Calculated properties

At the HSE06+D3 level, TiSeCl (P21/m) shows a net magnetization of 0.0 μB/atom.